{"compound": "gaseous HfCp(OH)2", "system": "name: (cyclopentadienyl)dihydroxohafnium", "method": "binary-encounter-Bethe (BEB) theory on G0W0 levels//ωB97X-D3(BJ)", "remark": "not checked against measurements", "σ_ion (total, electron impact, 8 eV) [Å²]": 0.634, "σ_ion (total, electron impact, 10 eV) [Å²]": 1.41, "σ_ion (total, electron impact, 12 eV) [Å²]": 2.57, "σ_ion (total, electron impact, 15 eV) [Å²]": 5.11, "σ_ion (total, electron impact, 20 eV) [Å²]": 9.54, "σ_ion (total, electron impact, 30 eV) [Å²]": 15.7}
{"compound": "gaseous SbI2", "system": "name: antimony diiodide", "method": "binary-encounter-Bethe (BEB) theory on G0W0 levels//ωB97X-D3(BJ)", "remark": "not checked against measurements", "σ_ion (total, electron impact, 8 eV) [Å²]": 0.000880, "σ_ion (total, electron impact, 10 eV) [Å²]": 0.545, "σ_ion (total, electron impact, 12 eV) [Å²]": 2.56, "σ_ion (total, electron impact, 15 eV) [Å²]": 6.03, "σ_ion (total, electron impact, 20 eV) [Å²]": 10.2, "σ_ion (total, electron impact, 30 eV) [Å²]": 14.7}
{"compound": "gaseous BaI", "system": "name: barium monoiodide", "method": "binary-encounter-Bethe (BEB) theory on G0W0 levels//ωB97X-D3(BJ)", "remark": "not checked against measurements; too low, as an outer core shell is left out", "σ_ion (total, electron impact, 8 eV) [Å²]": 2.62, "σ_ion (total, electron impact, 10 eV) [Å²]": 4.41, "σ_ion (total, electron impact, 12 eV) [Å²]": 6.65, "σ_ion (total, electron impact, 15 eV) [Å²]": 9.09, "σ_ion (total, electron impact, 20 eV) [Å²]": 11.4, "σ_ion (total, electron impact, 30 eV) [Å²]": 13.2}
{"compound": "gaseous Co(NH2)(iPr-amd)", "system": "name: amido(N,N'-diisopropylacetamidinato)cobalt", "method": "binary-encounter-Bethe (BEB) theory on G0W0 levels//ωB97X-D3(BJ)", "remark": "not checked against measurements", "σ_ion (total, electron impact, 8 eV) [Å²]": 0.0615, "σ_ion (total, electron impact, 10 eV) [Å²]": 0.773, "σ_ion (total, electron impact, 12 eV) [Å²]": 1.88, "σ_ion (total, electron impact, 15 eV) [Å²]": 4.97, "σ_ion (total, electron impact, 20 eV) [Å²]": 11.9, "σ_ion (total, electron impact, 30 eV) [Å²]": 22.2}
{"compound": "gaseous FeCpH(CO)", "system": "name: carbonyl(cyclopentadienyl)hydridoiron", "method": "binary-encounter-Bethe (BEB) theory on Hartree-Fock orbitals with an ωB97M-V threshold", "remark": "not checked against measurements", "σ_ion (total, electron impact, 8 eV) [Å²]": 0.00854, "σ_ion (total, electron impact, 12 eV) [Å²]": 1.32}
{"compound": "gaseous HfCl2Br", "system": "name: bromodichlorohafnium", "method": "binary-encounter-Bethe (BEB) theory on G0W0 levels//ωB97X-D3(BJ)", "remark": "not checked against measurements", "σ_ion (total, electron impact, 8 eV) [Å²]": 0.00264, "σ_ion (total, electron impact, 10 eV) [Å²]": 0.261, "σ_ion (total, electron impact, 12 eV) [Å²]": 0.626, "σ_ion (total, electron impact, 15 eV) [Å²]": 3.00, "σ_ion (total, electron impact, 20 eV) [Å²]": 7.00, "σ_ion (total, electron impact, 30 eV) [Å²]": 11.7}
{"compound": "gaseous In(vinyl)", "system": "name: vinylindium", "method": "binary-encounter-Bethe (BEB) theory on G0W0 levels//ωB97X-D3(BJ)", "remark": "not checked against measurements", "σ_ion (total, electron impact, 8 eV) [Å²]": 0.0559, "σ_ion (total, electron impact, 10 eV) [Å²]": 0.628, "σ_ion (total, electron impact, 12 eV) [Å²]": 1.47, "σ_ion (total, electron impact, 15 eV) [Å²]": 2.88, "σ_ion (total, electron impact, 20 eV) [Å²]": 5.02, "σ_ion (total, electron impact, 30 eV) [Å²]": 7.84}
{"compound": "gaseous Ni(PF3)", "system": "name: (trifluorophosphine)nickel", "method": "binary-encounter-Bethe (BEB) theory on G0W0 levels//ωB97X-D3(BJ)", "remark": "not checked against measurements", "σ_ion (total, electron impact, 8 eV) [Å²]": 0.0818, "σ_ion (total, electron impact, 10 eV) [Å²]": 0.640, "σ_ion (total, electron impact, 12 eV) [Å²]": 1.19, "σ_ion (total, electron impact, 15 eV) [Å²]": 1.98, "σ_ion (total, electron impact, 20 eV) [Å²]": 3.60, "σ_ion (total, electron impact, 30 eV) [Å²]": 6.59}